First-principles data

At the r²SCAN+D3(BJ) level, a 2D sheet of BiSbSeTe2 (R3m, #160) (2 layers) (remark: doubtful) shows an electron affinity of 4.1 eV.
At the DFT-HSE06 level, As_Se (next to 1 Mg and 3 Zn) in ZnMgSe2 (P3m1, #156) (1 in 18) shows a theoretical largest E_g near the Fermi energy of 1.888 eV, a theoretical occupied-unoccupied gap of 0.430 eV, a net spin magnetic moment per cell of 1 μB and a largest local magnetic moment (spin contribution) of 0.243 μB.
At the DFT-PBE level, the (100) facet of GeAs (germanium monoarsenide) (I4mm, #107) (9.3 Å film) shows a mean distance to the closest neighbouring atom of 2.519 Å, a z_max − z_min of the slab's atomic positions of 7.340 Å and a minimum atomic pair distance r_min of 2.494 Å.
According to DFT-PBEsol, In2CoTi5N2 (I4/mmm, #139) (remark: not the ground state) has a D(E) averaged from about 0.4 eV below to about 0.4 eV above E_F of 0.976 states/eV per atom, a near-E_F spin polarization of -8.57 %, a highest Γ-point phonon frequency of the simulation cell of 598.8 cm^-1 and a largest local magnetic moment (spin contribution) of 0.587 μB.
According to PET-OMat-S (machine-learned potential), the (110) surface of CeAlSi (I41md) (4.4 Å film) has a surface formation energy of 0.9 J/m2.
At the DFT-HSE06 level, the (001) facet of InI (indium monoiodide) (Cmcm, #63) (9.4 Å film) shows a theoretical E_g of 2.2 eV.
At the HSE06@PBE level, cotunnite-type barium dichloride(010) surface (7.1 Å film) shows an ionization energy of 8.4 eV.
According to DFT-PBE, Nb_Sn in Cu2ZnSnS4 (copper zinc tin sulphide) (I-4, #82) (1 in 4) (remark: doubtful: the moment doesn't fit the electron count, so bands are partly filled on this k-mesh) has a net spin magnetic moment per cell of 0.881 μB and a largest local magnetic moment (spin contribution) of 0.583 μB.